Simulation summary

At the r2SCAN+rVV10 on rescaled rev-vdW-DF2 geometries level, oxygen substituting for a single silicon atom 3.1 Å beneath the nickel-terminated (100) surface of delta-Ni2Si (shortest axis b, longest axis c, oxygen relaxes out of the lattice site) (remark: the same calculation in rev-vdW-DF2 missed its lab check on pure metals) shows a ΔE_seg (this site minus the equivalent site at 3.5 Å depth) of -0.04 eV.